Calculated properties

## MgZn2Te3 in Cc
G₀W₀@r2SCAN, before the exciton results
calculated fundamental gap from G0W0 without electron–hole interaction: 2.89 eV

## Zn3BeS4 in R3m
G₀W₀@r2SCAN, before the exciton results
calculated fundamental gap from G0W0 without electron–hole interaction: 4.10 eV